Simulation summary

Calculations on HfHgF6 (R-3, #148) with AM05 (remark: doubtful: it relaxed to a cell whose proportions differ from the given one's by over 8%) yield an electron effective mass m* of 0.68 mₑ.
With DFT-r2SCAN, we obtain for Pb2La2S3OCl2 (Pm, #6) an electron effective mass m* of 0.45 mₑ.
Calculations on Al2Ga2B3P7 (I-4m2, #119) with DFT-r2SCAN (remark: doubtful) yield an electron effective mass m* of 0.32 mₑ.
With DFT-r2SCAN, we obtain for CdKSb (P6_3/mmc, #194) an electron effective mass m* of 0.04 mₑ.
With DFT-PBEsol, we obtain for Zn3HgCd2S6 (P3m1, #156) an electron effective mass m* of 0.12 mₑ.
With AM05, we obtain for MgTeO4 (I-4) an electron effective mass m* of 0.78 mₑ.
With DFT (LDA), we obtain for Li2KAsBr6 (R-3, #148) an electron effective mass m* of 1.14 mₑ.
With mTASK, we obtain for CdMgSi2As4 (I-4, #82) an electron effective mass m* of 0.29 mₑ.
With DFT-HSE06, we obtain for Cu2LiKBr4 (I222, #23) an electron effective mass m* of 0.47 mₑ.
Calculations on InSnRbCl6 (P312, #149) with DFT-r2SCAN yield an electron effective mass m* of 1.16 mₑ.
Calculations on Ga3PtPd2Zr3Li3 (Imm2, #44) with DFT-r2SCAN (remark: doubtful) yield an electron effective mass m* of 1.30 mₑ.
Calculations on AgRbCl2 (P4/nmm, #129) with MS-B86bl yield an electron effective mass m* of 0.40 mₑ.
With DFT-HSE06, we obtain for ZnHg2PbTe4 (P3m1, #156) an electron effective mass m* of 0.11 mₑ.
With TASK, we obtain for Cd2Hg2S3Se (Pmm2) an electron effective mass m* of 0.12 mₑ.
With MVS, we obtain for CdRuCaH6 (Cm, #8) (remark: doubtful) an electron effective mass m* of 0.71 mₑ.
With LAK, we obtain for CsCP (R3m, #160) an electron effective mass m* of 1.30 mₑ.
Calculations on CuCNSe (R3m) with EV93 (remark: doubtful) yield an electron effective mass m* of 1.24 mₑ.
Calculations on Ga4SrBaO8 (P-31m, #162) with DFT-PBEsol yield an electron effective mass m* of 0.34 mₑ.
Calculations on K2CaCdSb2 (P-4m2) with r2SCAN+rVV10+SOC yield an electron effective mass m* of 0.14 mₑ.
Calculations on Al3P2As (I-4m2, #119) with DFT-PBEsol (remark: doubtful) yield an electron effective mass m* of 0.32 mₑ.
With DFT-HSE06, we obtain for Al3Y4N7 (R3m, #160) an electron effective mass m* of 0.35 mₑ.
Calculations on SnCs2H6 (P-3m1, #164) with OFR2 yield an electron effective mass m* of 0.40 mₑ.
Calculations on Si3GeCl8 (Pm, #6) with r2SCAN+D3(BJ) yield an electron effective mass m* of 0.41 mₑ.
Calculations on Pb3Sn2S2Te3 (Cm, #8) with BEEF-vdW (remark: doubtful) yield an electron effective mass m* of 0.16 mₑ.
With rMS-RPBEl, we obtain for PbCaTe2 (R-3m, #166) an electron effective mass m* of 0.21 mₑ.
Calculations on Zn2SnMgO4 (Pmm2, #25) with rVV10 yield an electron effective mass m* of 0.60 mₑ.
With DFT (LDA), we obtain for BeCd3Se2Te2 (Cmm2) an electron effective mass m* of 0.10 mₑ.
With DFT-PBEsol, we obtain for ZnMg4Se5 (R3m, #160) an electron effective mass m* of 0.16 mₑ.
Calculations on CdFrCl3 (P6_3/mmc, #194) with rev-vdW-DF2 yield an electron effective mass m* of 0.37 mₑ.
Calculations on NaIF2 (P6_3/mmc, #194) with DFT-PBEsol yield an electron effective mass m* of 0.70 mₑ.
With EV93, we obtain for PbCu2GeCl6 (R-3, #148) an electron effective mass m* of 0.58 mₑ.
Calculations on BaScF5 (P4/mmm) with HLE16 (remark: doubtful) yield an electron effective mass m* of 4.97 mₑ.